{"compound": "Ag2CdHg3Al2S8", "space_group": "C2, #5", "method": "LDA", "remark": "doubtful: it includes the strain energy of another functional's geometry", "energy of mixing from AgCd2AlS4 and AgHg2AlS4 in the Ama2 structure [meV/atom]": 0.670}